Simulation summary

| Compound | Space group | Functional | Mixing enthalpy with respect to Pm-3m BaTiO3 and Pm-3m BaZrO3 [meV/atom] |
|---|---|---|---|
| Ba2ZrTiO6 | #123 | rigid-ion Morse (force field) | -2.592 |